{"compound": "TlCrOsO6", "space_group": "P312, #149", "method": "PET-OMat-S (machine-learned potential)", "remark": "without LO-TO splitting", "highest phonon wavenumber at q = 0 (without LO–TO splitting) [cm^-1]": 727}
{"compound": "Sc2ZrAl5", "space_group": "I4/mmm", "method": "SevenNet-0 (machine-learned potential)", "remark": "without LO-TO splitting", "highest phonon wavenumber at q = 0 (without LO–TO splitting) [cm^-1]": 258}